{"compound": "In8Pt6Si", "space_group": "R-3", "method": "r2SCAN+SOC", "E_form [eV atom⁻¹]": -0.54}
{"compound": "Ba4CuZn", "space_group": "P4/mmm", "method": "optB86b-vdW", "remark": "doubtful: it includes the strain energy of another functional's geometry", "E_form [eV atom⁻¹]": -0.08}
{"compound": "Ag2Au6Mn", "space_group": "C2/m", "method": "SOGGA", "remark": "doubtful: it includes the strain energy of another functional's geometry", "E_form [eV atom⁻¹]": -0.05}
{"compound": "Ag3PdSb4Sr2", "space_group": "P-4m2", "method": "N12", "remark": "doubtful: it includes the strain energy of another functional's geometry", "E_form [eV atom⁻¹]": -0.43}
{"compound": "CuSbSe", "space_group": "Pmn21", "method": "GGA-PBEsol", "E_form [eV atom⁻¹]": -0.11}
{"compound": "Ga3InPSb3", "space_group": "P1", "method": "PET-OMAD-S (machine-learned potential)", "E_form [eV atom⁻¹]": -0.11}
{"compound": "AgS6Ti3", "space_group": "R-3", "method": "r2SCAN meta-GGA", "E_form [eV atom⁻¹]": -1.38}
{"compound": "InMg2N", "space_group": "P63/mmc", "method": "GGA-PBEsol", "E_form [eV atom⁻¹]": -0.50}
{"compound": "Al3RhSc3Sn2", "space_group": "P-62m", "method": "r2SCAN+D3(BJ)+SOC", "E_form [eV atom⁻¹]": -0.79}
{"compound": "CoFe4Zr5", "space_group": "P4/mmm", "method": "HSE06 hybrid DFT", "remark": "doubtful: it includes the strain energy of another functional's geometry", "E_form [eV atom⁻¹]": 0.03}
{"compound": "Al2As5BGa2", "space_group": "R3m", "method": "WC", "remark": "doubtful: it includes the strain energy of another functional's geometry", "E_form [eV atom⁻¹]": -0.19}
{"compound": "Ga2InN6Sc3", "space_group": "P1", "method": "PET-OMat-S (machine-learned potential)", "E_form [eV atom⁻¹]": -0.95}
{"compound": "ordered Mg0.75Zn0.25O", "space_group": "Cm", "method": "r2SCAN+D3(BJ)", "E_form [eV atom⁻¹]": -2.59}
{"compound": "CuZrP2", "space_group": "P4/nmm", "method": "r2SCAN meta-GGA", "E_form [eV atom⁻¹]": -0.85}
{"compound": "LiORb", "space_group": "Pnma", "method": "MACE-MPA-0 (machine-learned potential)", "E_form [eV atom⁻¹]": -1.46}
{"compound": "Hf3Ta2Se10", "space_group": "C2/m", "system": "sheet, 1 layer", "method": "r2SCAN+rVV10", "remark": "doubtful: it includes the strain energy of another functional's geometry", "E_form [eV atom⁻¹]": -1.19}
{"compound": "NaAuO2", "space_group": "Cmcm", "method": "HSE06 hybrid DFT", "E_form [eV atom⁻¹]": -0.69}
{"compound": "Co3Si4Zr2", "space_group": "Cmce", "method": "DFT-LDA", "remark": "doubtful: it includes the strain energy of another functional's geometry", "E_form [eV atom⁻¹]": -0.83}
{"compound": "C2CeCo", "space_group": "Cc", "method": "r2SCAN+rVV10", "remark": "doubtful: it includes the strain energy of another functional's geometry", "E_form [eV atom⁻¹]": -0.36}
{"compound": "Ag2Co5Cu", "space_group": "P3m1", "method": "HSE06 hybrid DFT", "remark": "doubtful", "E_form [eV atom⁻¹]": 0.05}
{"compound": "GaPd3Sn2Sr3", "space_group": "Amm2", "method": "r2SCAN meta-GGA", "E_form [eV atom⁻¹]": -0.71}
{"compound": "GePdS", "space_group": "Pca21", "method": "AM05", "remark": "doubtful: it includes the strain energy of another functional's geometry", "E_form [eV atom⁻¹]": -0.46}
{"compound": "ZrPt2Si2", "space_group": "P4/nmm", "method": "HSE06 hybrid DFT", "remark": "doubtful: it includes the strain energy of another functional's geometry", "E_form [eV atom⁻¹]": -1.06}
{"compound": "Ag3CuS8Sn2Zn2", "space_group": "P1", "method": "PET-OMat-S (machine-learned potential)", "E_form [eV atom⁻¹]": -0.37}
{"compound": "Hf2N6NbZr3", "space_group": "P4mm", "method": "HSE06 hybrid DFT", "remark": "doubtful: it includes the strain energy of another functional's geometry", "E_form [eV atom⁻¹]": -1.77}
{"compound": "MnPdTe2", "space_group": "R3m", "system": "isolated sheet, 1 layer", "method": "rVV10", "E_form [eV atom⁻¹]": -0.03}
{"compound": "ScSiTe3", "space_group": "P-31m", "system": "sheet, 1 layer", "method": "N12", "remark": "doubtful: it includes the strain energy of another functional's geometry", "E_form [eV atom⁻¹]": -0.62}
{"compound": "MoNbS4", "space_group": "Pmmn", "method": "DFT-LDA", "remark": "doubtful: it includes the strain energy of another functional's geometry", "E_form [eV atom⁻¹]": -1.13}
{"compound": "Bi6MoO12", "space_group": "R-3", "method": "HSE06 hybrid DFT", "E_form [eV atom⁻¹]": -1.29}
{"compound": "CoPtW2", "space_group": "I4/mmm", "method": "r2SCAN meta-GGA", "E_form [eV atom⁻¹]": -0.01}
{"compound": "Fe5GaIr2Ni4", "space_group": "P1", "method": "HSE06 hybrid DFT", "remark": "doubtful: it includes the strain energy of another functional's geometry", "E_form [eV atom⁻¹]": -0.23}
{"compound": "HfInSc2", "space_group": "P4/mmm", "method": "r2SCAN meta-GGA", "E_form [eV atom⁻¹]": -0.28}